Calculated properties

| Compound | Symmetry | Case | Method | Result | measured |
|---|---|---|---|---|---|
| hexagonal Nb4BAs3 | P63/mmc, #194 | - | PBEsol | K0 188 GPa | - |
| monoclinic yttrium copper gallium oxide Y2Cu3GaO6 | C2/m, #12 | - | a learned potential, at 300 K with vibrations, on a structure that the potential relaxed and DFT didn't | V(300 K) from an ML potential including phonons 13.78 Å3/atom | - |
| Pd5Ag3Au4 | Pmm2 | - | the bands' velocities (r2SCAN, with PBEsol's spin-orbit correction) | ħω_p (r²SCAN) 4.28 eV | - |
| orthorhombic Zn5BeSe4Br4 | P222, #16 | - | a calculation of effective masses (r2SCAN on HSE06's structure, without spin-orbit coupling) | energy of the lowest opposite-spin conduction state above the conduction band minimum 0.00 eV; vertical energy gap from the conduction band edge to the next band up 0.94 eV; minimum splitting between the top two valence bands near the VBM 0.00 eV; minimum eigenvalue of the hole effective-mass tensor 0.62 m0; splitting between the spin-up and spin-down valence band maxima 0.00 eV; energy separation to the next band at the valence band maximum 0.03 eV | - |
| Th2CdP2O2 | P-4m2 | temperature: 300 | r2SCAN | phonon thermal conductivity along the c axis at room temperature from r2SCAN Boltzmann transport calculations 4.12 W m⁻¹ K⁻¹ | - |
| CsCl-type LiHg | Pm-3m | - | r2SCAN+rVV10, for the best-conducting or the mean polarisation | energy ħω_pl of the lowest plasma resonance (highest-conductivity or mean polarisation) 5.99 eV | - |
| rhombohedral potassium protactinium oxide KPaO3 | R-3c, #167 | - | r2SCANh | net magnetic moment μ 0.00 Bohr magnetons per atom | - |
| rhombohedral Ca4ZnAl2Si3Te2 | R3m, #160 | - | HSE06 | volume per atom 24.7 Å3/atom | - |
| monoclinic V2BrClF4 | P2/m, #10 | - | r2SCAN+U+rVV10 | net magnetic moment μ 0.00 Bohr magnetons per atom | - |
| hexagonal nickel oxide Ni5O8 | P63mc, #186 | - | r2SCAN+U | density ρ 5.10 g/cm³; energy above the lowest-energy combination of other phases 117 meV atom⁻¹ | - |
| tetragonal beryllium arsenide | P42/nmc, #137 | - | r2SCAN | K0 83 GPa | - |
| cubic GeIrTe | P213, #198 | (110)-oriented surface | r2SCAN+rVV10 | work function φ 4.80 eV | - |
| monoclinic sodium silver tin sulfide NaAgSnS3 | Cc, #9 | gap: G0W0, wavelength: 193, period: 100, width: 30, height: 150 | Meep, on r2SCAN with the gap of G₀W₀@r2SCAN | polarization extinction ratio (PER) of the wire grid at 193 nm 42.9 dB; TM transmittance of the wire-grid polarizer at 193 nm 27 % | - |
| rhombohedral Sr2Th2As3P | R-3m, #166 | (11-26)-oriented surface | r2SCAN+rVV10 | surface energy per unit area 1.15 J/m² | - |
| rhombohedral sodium zinc bromide NaZnBr3 | R-3, #148 | - | r2SCAN | formation enthalpy -1.27 eV/atom | - |
| orthorhombic Cs-Sn-Bi compound CsSnBi | Pnma, #62 | (001)-oriented surface | r2SCAN | surface energy per unit area 0.14 J/m² | - |
| monoclinic strontium lanthanum bismuth bromide Sr7LaBi6Br2 | Cm, #8 | - | r2SCAN+rVV10 | formation enthalpy -1.29 eV/atom | - |
| ZnAl5Si | R3m | - | r2SCAN | degree of current spin polarization (negative when minority-spin dominated) 0.00 %; lowest intraband plasma frequency over all polarization directions 9.59 eV; maximum directional plasma frequency ωp,max 9.82 eV; ρλ 7.0 10⁻¹⁶ Ω m²; ρλ along the best axis 6.7 10⁻¹⁶ Ω m²; ρλ along the worst axis 7.5 10⁻¹⁶ Ω m² | - |
| orthorhombic Ca2Mg(CO3)3 | P212121, #19 | - | r2SCAN | modulus of elasticity in shear 34 GPa; Young modulus 85 GPa | - |
| tetragonal lanthanum copper oxysulfide | P4/nmm, #129 | - | r2SCAN | density ρ 6.15 g/cm³; energy above the lowest-energy combination of other phases -21 meV atom⁻¹; cohesive energy per atom 5.67 eV/atom | density 6.14 g/cm³ (measured density) |
| Rb7Th2Se9 | P2/m | - | r2SCAN | K0 22 GPa | - |
| monoclinic lithium metavanadate | Cc, #9 | - | r2SCAN | high-frequency dielectric constant ε∞ 2.83; lowest Γ-point optical vibrational wavenumber 86 1/cm; maximum phonon frequency ω_max at Γ (with NAC) 1071 1/cm | - |
| BaLa2MnO5 | I4/mcm | - | r2SCAN+U | K0 111 GPa | - |
| YBiGaAlO6 | P21 | - | r2SCAN | formation enthalpy -2.62 eV/atom | - |